First-principles data

Crystal & Symmetry & System & Theory & Volume per atom [Å^3/atom] \\
\hline
NaSrP & P-62m, #189 & +1% biaxial strain in the (0001) plane & RPBE & 27.1 \\